Simulation summary

* OSiO on the Ru/Si-terminated CsCl-type RuSi(110) surface: rev-vdW-DF2 (remark: the surface itself rearranges; a pose that displaces a surface atom is lower) nearest-neighbour O_ads–Si_surf distance 1.77 Å, nearest-neighbour Si_ads–Ru_surf distance 2.36 Å, shortest bond from adsorbate Si to surface Si 2.49 Å, length of the O–Si bond in the adsorbed state 1.65 Å
* atomic F adsorbed on 4H-SiC(000-1), with one H on each top C atom, coverage 1.02 per nm²: ωB97M-V//r2SCAN+rVV10 (remark: not checked against measurements; a bond of the surface opens) adsorption energy (negative if bound) -2.65 eV, adsorption energy E$_{ads}$, with ½ E(F$_{2}$) as the adsorbate reference -1.83 eV
* ZnO (wurtzite), Mg content 66.7% of cation sites, zero external stress, random alloy modelled by one Mg$_{32}$Zn$_{16}$O$_{48}$ SQS: r2SCAN+rVV10 mean Bader net atomic charge on magnesium 1.73 e, mean Bader net atomic charge on zinc 1.27 e, mean Bader net atomic charge on oxygen -1.58 e
* isolated Co adatom on the bare RuAl(110) surface: rev-vdW-DF2 (remark: the same calculation in r2SCAN+rVV10 missed its lab check on metal adatoms) E$_{ads}$ (vs. isolated atom, negative = bound) -4.160 eV